- amorphous Si3N4 with 4.3 NH2 and 4.3 NH per nm², reaction Mo(cht)(CO)3 → Mo(cht)(CO)2* + CO (Mo(cht)(CO)3 = tricarbonyl(cycloheptatriene)molybdenum) at a full inhibitor layer of acetylacetone (enol) (bound by Hacac + NH2* → C5H7O2* + NH3; 3.4 per nm²), less one molecule per cell,, 1.16 nm² cell, gas at 10 Pa: transition-state theory on optB88-vdW//r2SCAN+rVV10 (remark: not checked against measurements; from a constrained structure, not a true saddle; its edge-sharing tetrahedra may be unusually reactive; one patch of a glass that a learned potential made; the separated products may be too high; the slab has a lower form; with estimated vibrations) log10(r_net / s⁻¹) per site at 150 °C, competing reactions neglected -26.2, log10(r_net / s⁻¹) per site at 250 °C, competing reactions neglected -21.5, log10(r_net / s⁻¹) per site at 350 °C, competing reactions neglected -18.3
- clean Mo(110), reaction C5H14NSi* + H2O → SiMe3(NMe2) + OH* at a full inhibitor layer of (dimethylamino)trimethylsilane (bound by SiMe3(NMe2) → SiC5H14N* + ½ H2; 2.0 per nm²), surface cell area 1.54 nm², p = 10 Pa: transition-state theory on optB88-vdW//r2SCAN+rVV10 (remark: r2SCAN+rVV10 missed its lab check on layers' densities and losses; includes a rearrangement of the surface; the loss may only thin the layer) log10(r_net / s⁻¹) per site at 150 °C, competing reactions neglected 0.3, log10(r_net / s⁻¹) per site at 250 °C, competing reactions neglected 0.5, log10(r_net / s⁻¹) per site at 350 °C, competing reactions neglected 0.7, log10(r_net / s⁻¹) per site at 450 °C, competing reactions neglected 0.9
- a-Al2O3 with an OH site density of 7.2 sites/nm², reaction [C2H2N3]* + Mo(CO)6 → [C2H2N3]Mo(CO)5* + CO at a full inhibitor layer of 1,2,4-triazole (bound by triazole + OH* → C2H2N3* + H2O; 2.7 per nm²), surface cell area 1.11 nm², p = 10 Pa: transition-state theory on ωB97M-V//r2SCAN+rVV10 (remark: not checked against measurements; an unconfirmed saddle; one patch of a glass that a learned potential made; the slab has a lower form; with estimated vibrations) log10(r_net / s⁻¹) per site at 150 °C, competing reactions neglected -10.9, log10(r_net / s⁻¹) per site at 250 °C, competing reactions neglected -8.8, log10(r_net / s⁻¹) per site at 350 °C, competing reactions neglected -7.3
- a-SiO2 with an OH site density of 4.1 sites/nm², reaction O-[C4H12NSi]* + HfCp2Cl2 → O-Hf(C5H5)2Cl* + [C4H12NSi]Cl (HfCp2Cl2 = dichlorobis(cyclopentadienyl)hafnium) at a full inhibitor layer of bis(dimethylamino)dimethylsilane (bound by SiMe2(NMe2)2 + H* → SiC4H12N* + C2H7N; 2.1 per nm²), less one molecule per cell,, surface cell area 1.45 nm², p = 10 Pa: transition-state theory on r2SCAN+rVV10 (remark: not checked against measurements; a spectator ligand has slipped on or left its metal; one patch of a glass that a learned potential made; the reference layer relaxed to a lower form; the slab has a lower form; with estimated vibrations) log10(r_net / s⁻¹) per site at 150 °C, competing reactions neglected -28.7, log10(r_net / s⁻¹) per site at 250 °C, competing reactions neglected -23.7, log10(r_net / s⁻¹) per site at 350 °C, competing reactions neglected -20.2
- clean W(110), reaction Mo(cht)(CO)3 → Mo(cht)(CO)2* + CO* (Mo(cht)(CO)3 = tricarbonyl(cycloheptatriene)molybdenum) at a full inhibitor layer of acetic acid (bound by AcOH → C2H3O2* + ½ H2; 7.4 per nm²), less one molecule per cell,, surface cell area 1.48 nm², p = 10 Pa: transition-state theory on r2SCAN+rVV10 (remark: not checked against measurements; a lower path may exist; an unconfirmed saddle; with estimated vibrations) log10(r_net / s⁻¹) per site at 150 °C, competing reactions neglected -18.7, log10(r_net / s⁻¹) per site at 250 °C, competing reactions neglected -16.0, log10(r_net / s⁻¹) per site at 350 °C, competing reactions neglected -14.1
- clean Ru(0001), reaction OctPO3H2 → C8H18O3P* + H* (by O-H scission; OctPO3H2 = octylphosphonic acid), surface cell area 1.57 nm², p = 10 Pa: transition-state theory on r2SCAN+rVV10 (remark: this method missed its lab check on sticking probabilities; crowded by its periodic images) log10(r_net / s⁻¹) per site at 150 °C, competing reactions neglected 4.3, log10(r_net / s⁻¹) per site at 250 °C, competing reactions neglected 4.2, log10(r_net / s⁻¹) per site at 350 °C, competing reactions neglected 4.2, log10(r_net / s⁻¹) per site at 450 °C, competing reactions neglected 4.1
- a-TiO2 with an OH site density of 4.1 sites/nm², reaction OH* + EtOH → OEt* + H2O (EtOH = ethanol), surface cell area 1.46 nm², p = 10 Pa: transition-state theory on r2SCAN+rVV10 (remark: this method missed its lab check on sticking probabilities; a lower path may exist; one patch of a glass that a learned potential made; the saddle may be that of another motion) log10(r_net / s⁻¹) per site at 150 °C, competing reactions neglected 1.6, log10(r_net / s⁻¹) per site at 250 °C, competing reactions neglected 2.4, log10(r_net / s⁻¹) per site at 350 °C, competing reactions neglected 2.6, log10(r_net / s⁻¹) per site at 450 °C, competing reactions neglected 2.7
- clean Cu(111), reaction [C6H13S]* + Ru(tmm)(CO)3 → [C6H13S]Ru(tmm)(CO)2* + CO (Ru(tmm)(CO)3 = tricarbonyl(trimethylenemethane)ruthenium) at a full inhibitor layer of hexanethiol (bound by HexSH → C6H13S* + ½ H2; 6.1 per nm²), surface cell area 1.48 nm², p = 10 Pa: transition-state theory on optB88-vdW//r2SCAN+rVV10 (remark: not checked against measurements; a structure isn't fully relaxed; from a constrained structure, not a true saddle; its electronic state is in doubt; the final products' energy is unknown; with estimated vibrations) log10(r_net / s⁻¹) per site at 150 °C, competing reactions neglected -111.9, log10(r_net / s⁻¹) per site at 250 °C, competing reactions neglected -90.7, log10(r_net / s⁻¹) per site at 350 °C, competing reactions neglected -76.2
- TiN (100), bare, reaction TiCl4 → TiCl3* + Cl* at a full inhibitor layer of acetic acid (bound by AcOH → C2H3O2* + ½ H2; 5.6 per nm²), less one molecule per cell,, surface cell area 1.78 nm², p = 10 Pa: transition-state theory on optB88-vdW//r2SCAN+rVV10 (remark: not checked against measurements; from a constrained structure, not a true saddle; the product can fall back, so it assumes a further step that takes 1 s; with estimated vibrations) log10(r_net / s⁻¹) per site at 150 °C, competing reactions neglected -4.6, log10(r_net / s⁻¹) per site at 250 °C, competing reactions neglected -3.6, log10(r_net / s⁻¹) per site at 350 °C, competing reactions neglected -3.6
- amorphous MoO3 with 4.1 OH per nm² (a model of molybdenum's native oxide), reaction O-H* + Hf(MeCp)2Me(OMe) → O-Hf(MeCp)2Me* + MeOH (Hf(MeCp)2Me(OMe) = methoxo(methyl)bis(methylcyclopentadienyl)hafnium), 1.46 nm² cell, gas at 10 Pa: transition-state theory on r2SCAN+rVV10 (remark: this method missed its lab check on sticking probabilities; a lower, reacted state exists; an electron probably moves on adsorption; an upper limit; from a constrained structure, not a true saddle; one patch of a glass that a learned potential made; with estimated vibrations) log10(r_net / s⁻¹) per site at 150 °C, competing reactions neglected 4.1, log10(r_net / s⁻¹) per site at 250 °C, competing reactions neglected 3.9, log10(r_net / s⁻¹) per site at 350 °C, competing reactions neglected 2.9, log10(r_net / s⁻¹) per site at 450 °C, competing reactions neglected 2.0
- amorphous HfO2 with 6.7 OH per nm², reaction MoCl5 → MoCl4* + Cl* at a full inhibitor layer of aniline (bound by aniline + OH* → C6H6N* + H2O; 4.2 per nm²), 1.19 nm² cell, gas at 10 Pa: transition-state theory on rev-vdW-DF2//r2SCAN+rVV10 (remark: not checked against measurements; a surface atom is drawn up, over an unknown barrier; an unconfirmed saddle; one patch of a glass that a learned potential made; the adsorbed precursor is ionized, so this holds only at about one per cell; the product can fall back, so it assumes a further step that takes 1 s; with estimated vibrations) log10(r_net / s⁻¹) per site at 250 °C, competing reactions neglected -17.9, log10(r_net / s⁻¹) per site at 400 °C, competing reactions neglected -17.0, log10(r_net / s⁻¹) per site at 550 °C, competing reactions neglected -16.4
- hydroxylated m-ZrO2(-111) with 4.5 bridging OH/nm², reaction O-H* + Hf(MeCp)2Me2 → O-Hf(MeCp)Me2* + MeCpH (Hf(MeCp)2Me2 = dimethylbis(methylcyclopentadienyl)hafnium), surface cell area 1.33 nm², p = 10 Pa: transition-state theory on HSE06-D3(BJ)//r2SCAN+rVV10 (remark: r2SCAN+rVV10 missed its lab check on sticking probabilities; a lower path may exist; with estimated vibrations) log10(r_net / s⁻¹) per site at 150 °C, competing reactions neglected -0.4, log10(r_net / s⁻¹) per site at 250 °C, competing reactions neglected 0.2, log10(r_net / s⁻¹) per site at 350 °C, competing reactions neglected -0.2, log10(r_net / s⁻¹) per site at 450 °C, competing reactions neglected -0.5
- a-Ta2O5 with an OH site density of 4.7 sites/nm², reaction O-H* + MoOF4 → O-MoOF3* + HF, surface cell area 1.27 nm², p = 10 Pa: transition-state theory on optB88-vdW//r2SCAN+rVV10 (remark: r2SCAN+rVV10 missed its lab check on sticking probabilities; a lower path may exist; a proton moves first, over the path's highest saddle; includes a surface proton's move; one patch of a glass that a learned potential made; the slab has a lower form; with estimated vibrations) log10(r_net / s⁻¹) per site at 150 °C, competing reactions neglected 4.3, log10(r_net / s⁻¹) per site at 250 °C, competing reactions neglected 4.2, log10(r_net / s⁻¹) per site at 350 °C, competing reactions neglected 4.2, log10(r_net / s⁻¹) per site at 450 °C, competing reactions neglected 4.2
- amorphous InGaZnO4 with 6.9 OH per nm², reaction O-H* + Ru(EtCp)2 → O-Ru(EtCp)* + EtCpH (Ru(EtCp)2 = bis(ethylcyclopentadienyl)ruthenium) at a full inhibitor layer of butanethiol (bound by BuSH + OH* → C4H9S* + H2O; 5.2 per nm²), less one molecule per cell,, 1.16 nm² cell, gas at 10 Pa: transition-state theory on HSE06-D3(BJ)//r2SCAN+rVV10 (remark: not checked against measurements; a higher saddle may lie on the way; a lower path may exist; a spectator ligand has slipped on or left its metal; one patch of a glass that a learned potential made; the reference layer relaxed to a lower form; the slab has a lower form; with estimated vibrations) log10(r_net / s⁻¹) per site at 150 °C, competing reactions neglected -49.6, log10(r_net / s⁻¹) per site at 250 °C, competing reactions neglected -40.4, log10(r_net / s⁻¹) per site at 350 °C, competing reactions neglected -34.2
- 4H-SiC(0001), with one H on each top Si atom, reaction Si-H* + SiMe3(NMe2) → Si-SiMe3* + HNMe2 (SiMe3(NMe2) = (dimethylamino)trimethylsilane), 0.98 nm² cell, gas at 10 Pa: transition-state theory on HSE06-D3(BJ)//r2SCAN+rVV10 (remark: r2SCAN+rVV10 missed its lab check on sticking probabilities; on the hexagonally stacked one of this polytype's two terraces) log10(r_net / s⁻¹) per site at 150 °C, competing reactions neglected -31.0, log10(r_net / s⁻¹) per site at 250 °C, competing reactions neglected -25.5, log10(r_net / s⁻¹) per site at 350 °C, competing reactions neglected -21.8, log10(r_net / s⁻¹) per site at 450 °C, competing reactions neglected -19.2
- amorphous WO3 slab with a surface OH density of 4.1 per nm², modeling the native oxide on tungsten, reaction MoO2(acac)2 → MoO2(acac)* + acac* (MoO2(acac)2 = bis(acetylacetonato)dioxomolybdenum), surface cell area 1.46 nm², p = 10 Pa: transition-state theory on optB88-vdW//r2SCAN+rVV10 (remark: r2SCAN+rVV10 missed its lab check on sticking probabilities; from a constrained structure, not a true saddle; one patch of a glass that a learned potential made; with estimated vibrations) log10(r_net / s⁻¹) per site at 150 °C, competing reactions neglected -9.5, log10(r_net / s⁻¹) per site at 250 °C, competing reactions neglected -6.0, log10(r_net / s⁻¹) per site at 350 °C, competing reactions neglected -5.6, log10(r_net / s⁻¹) per site at 450 °C, competing reactions neglected -5.5